Simulation summary

| formula | case | theory | remark | result |
|---|---|---|---|---|
| amorphous In-Ga-Zn oxide (In:Ga:Zn = 4:1:1) | O atom (bonded to 1 In and 2 Ga at 1.87 to 2.22 Å), defect-free, quenched sample 6 | r2SCAN with semicore states | such values missed their lab check; a learned potential made the glass | ¹⁷O NMR quadrupolar coupling parameter C_Q 5.11 MHz |
| amorphous mixed oxide of indium, gallium and zinc in the atomic proportions 3:2:1 | O atom (bonded to 2 In and 1 Ga at 1.83 to 2.13 Å) (the higher in coupling of 2 such), defect-free, quenched sample 5 | r2SCAN with semicore states | such values missed their lab check; a learned potential made the glass | ¹⁷O NMR quadrupolar coupling parameter C_Q 5.85 MHz |
| amorphous mixed oxide of indium, gallium and zinc in the atomic proportions 3:1:1 | O atom (bonded to 2 In and 2 Ga; 2.80 Å from the defect) at an O vacancy (charge +2; the missing O was bonded to 1 In and 2 Ga; nearest metals Ga at 2.1 Å, Ga at 2.2 Å, In at 2.8 Å, In at 3.4 Å and In at 3.5 Å) | LAK on r2SCAN geometries | such values missed their lab check; a learned potential made the glass | ¹⁷O NMR quadrupolar coupling parameter C_Q 2.48 MHz |
| non-crystalline Ga-Zn oxide of metal composition Ga:Zn = 1:1 | O atom (bonded to 1 Ga and 2 Zn at 1.79 to 1.99 Å), defect-free, quenched sample 3 | r2SCAN with semicore states | such values missed their lab check; a learned potential made the glass | ¹⁷O NMR quadrupolar coupling parameter C_Q 3.64 MHz |
| amorphous In-Ga-Zn oxide (In:Ga:Zn = 2:1:3) | O atom (bonded to 2 In and 2 Zn; 3.45 Å from the defect) at interstitial H (charge -1; as a hydroxyl; nearest metals Zn at 2.6 Å, Zn at 2.6 Å, In at 2.6 Å, In at 2.8 Å and In at 2.8 Å) | HSE06 on r2SCAN geometries | such values missed their lab check; a learned potential made the glass; it may ionize in a larger cell; metals trap two of the electrons, and in HSE06 such forms are almost never as stable as charge +1; includes a lasting rearrangement of the glass; the sign means little, as η is near 1 | ¹⁷O NMR quadrupolar coupling parameter C_Q -1.68 MHz |
| amorphous mixed oxide of indium, gallium and zinc in the atomic proportions 1:2:1 | O atom (neighbours Ga at 1.80 Å (which has 4 O), Ga at 1.97 Å (5 O), Zn at 2.03 Å (4 O), Zn at 2.49 Å (5 O); 2.17 Å from the defect) at an O vacancy (charge +2; the missing O was bonded to 2 Ga and 2 Zn; nearest metals Ga at 2.1 Å, Zn at 2.2 Å, Zn at 2.5 Å, Ga at 2.6 Å and Ga at 3.4 Å) | HSE06 on r2SCAN geometries | such values missed their lab check; a learned potential made the glass | ¹⁷O NMR quadrupolar coupling parameter C_Q 4.38 MHz; asymmetry parameter of the nuclear quadrupole interaction 0.60 |
| amorphous In-Ga oxide (In:Ga = 1:5) | O atom (neighbours Ga at 1.93 Å (which has 5 O), Ga at 1.95 Å (5 O), In at 2.08 Å (5 O), Ga at 2.29 Å (5 O); 2.43 Å from the defect) at interstitial H (charge -1; as H on metal; nearest metals Ga at 1.5 Å, In at 2.2 Å, Ga at 2.7 Å, Ga at 3.1 Å and Ga at 3.2 Å) | HSE06 on r2SCAN geometries | such values missed their lab check; a learned potential made the glass; usually not the lowest form at this charge | ¹⁷O NMR quadrupolar coupling parameter C_Q 3.03 MHz; asymmetry parameter of the nuclear quadrupole interaction 0.68 |
| non-crystalline In-Zn oxide of metal composition In:Zn = 5:1 | O atom (bonded to 3 In; 3.06 Å from the defect) at interstitial H (charge +1; as a hydroxyl; nearest metals Zn at 2.4 Å, In at 2.6 Å, In at 2.7 Å, In at 2.8 Å and Zn at 2.8 Å) | HSE06 on r2SCAN geometries | such values missed their lab check; a learned potential made the glass; the sign means little, as η is near 1 | ¹⁷O NMR quadrupolar coupling parameter C_Q 3.19 MHz |
| amorphous mixed oxide of indium, gallium and zinc in the atomic proportions 1:3:6 | O atom (bonded to 1 In and 3 Zn; 2.76 Å from the defect) at interstitial H (charge +1; as a hydroxyl; nearest metals Zn at 2.4 Å, Zn at 2.4 Å, Zn at 2.5 Å, In at 2.8 Å and Ga at 2.8 Å) | r²SCAN | such values missed their lab check; a learned potential made the glass; includes a lasting rearrangement of the glass | ¹⁷O NMR quadrupolar coupling parameter C_Q -2.21 MHz; asymmetry parameter of the nuclear quadrupole interaction 0.51 |
| non-crystalline Ga-Zn oxide of metal composition Ga:Zn = 5:1 | O atom (bonded to 3 Ga at 1.83 to 2.08 Å), defect-free, quenched sample 7 | r2SCAN with semicore states | such values missed their lab check; a learned potential made the glass | ¹⁷O NMR quadrupolar coupling parameter C_Q 5.71 MHz |
| In<sub>2</sub>O<sub>3</sub> (amorphous) | O atom (bonded to 4 In at 2.10 to 2.32 Å), defect-free, quenched sample 5 | LAK on r2SCAN geometries | such values missed their lab check; a learned potential made the glass | ¹⁷O NMR quadrupolar coupling parameter C_Q 2.48 MHz |
| non-crystalline In-Zn oxide of metal composition In:Zn = 2:1 | O atom (bonded to 3 In and 1 Zn at 2.09 to 2.38 Å), defect-free, quenched sample 7 | r2SCAN with semicore states | such values missed their lab check; a learned potential made the glass | ¹⁷O NMR quadrupolar coupling parameter C_Q 3.82 MHz |